rhombohedral GeSe was studied in HSE06 with spin-orbit coupling where it matters, at 300 K, where its HSE06 density-of-states hole mass m_dh equals 1.39 m₀.
Zr4Hf3ThTeS23 (Pm, monoclinic) (carriers: holes) was studied in HSE06 with spin-orbit coupling where it matters, at 300 K, where its HSE06 density-of-states hole mass m_dh equals 1.33 m₀.
Within HSE06, NaSbSe2 (R-3m) is found to have a HSE06 density-of-states hole mass m_dh of 4.66 m₀, a density of states effective mass for electrons m_de with the HSE06 hybrid functional of 0.26 m₀, a N_v*K* for holes (HSE06) of 13.5, a minimum effective mass of holes over all directions at the HSE06 level of 0.65 m₀, a m_h* in the heaviest direction (HSE06) of 1.69 m₀ and a smallest HSE06-calculated vertical energy distance from the hole band to the next band near the VB edge of 1.09 eV.
Within HSE06 with spin-orbit coupling where it matters, at 300 K, delafossite AgAlO2 (R-3m) is found to have a HSE06 density-of-states hole mass m_dh of 9.11 m₀.
GeTe (P6_3mc, hexagonal) (carriers: holes) was studied in HSE06 with spin-orbit coupling where it matters, at 300 K, where its HSE06 density-of-states hole mass m_dh equals 0.56 m₀.
Within HSE06 with spin-orbit coupling where it matters, at 300 K, ScSbO3 (R-3, rhombohedral) (carriers: holes) is found to have a HSE06 density-of-states hole mass m_dh of 0.97 m₀.
VHg2O3 (P-1, triclinic) (carriers: holes) was studied in HSE06 with spin-orbit coupling where it matters, at 300 K, where its HSE06 density-of-states hole mass m_dh equals 1.60 m₀.
SiOS (C222_1, orthorhombic) was studied in HSE06 with spin-orbit coupling where it matters, at 300 K, where its HSE06 density-of-states hole mass m_dh equals 3.22 m₀.
AlCrP (I4mm, tetragonal) was studied in HSE06 with spin-orbit coupling where it matters, at 300 K, where its HSE06 density-of-states hole mass m_dh equals 1.57 m₀.
Within HSE06 with spin-orbit coupling where it matters, at 300 K, SnP (R3m, rhombohedral) (carriers: holes) is found to have a HSE06 density-of-states hole mass m_dh of 0.48 m₀.
Sr4Sb2Se (Pbam) was studied in HSE06 with spin-orbit coupling where it matters, at 300 K, where its HSE06 density-of-states hole mass m_dh equals 1.19 m₀ and its density of states effective mass for electrons m_de with the HSE06 hybrid functional equals 0.25 m₀.
SnTiO3 (I4/m, tetragonal) was studied in HSE06 with spin-orbit coupling where it matters, at 300 K, where its HSE06 density-of-states hole mass m_dh equals 0.89 m₀.
ScTlSe2 (R-3m, rhombohedral) was studied in HSE06 with spin-orbit coupling where it matters, at 300 K, where its HSE06 density-of-states hole mass m_dh equals 0.28 m₀ and its density of states effective mass for electrons m_de with the HSE06 hybrid functional equals 1.86 m₀.
ordered Cd0.4Zn0.6In0.2Ga0.8AsS (Pmm2, orthorhombic) was studied in HSE06 with spin-orbit coupling where it matters, at 300 K, where its HSE06 density-of-states hole mass m_dh equals 0.54 m₀.
IrSiSe (P2_1/c, monoclinic) (carriers: holes) was studied in HSE06 with spin-orbit coupling where it matters, at 300 K, where its HSE06 density-of-states hole mass m_dh equals 0.74 m₀.
Within HSE06 with spin-orbit coupling where it matters, at 300 K, ZrSeS2 (P2_1/m, monoclinic) (carriers: holes) is found to have a HSE06 density-of-states hole mass m_dh of 0.91 m₀.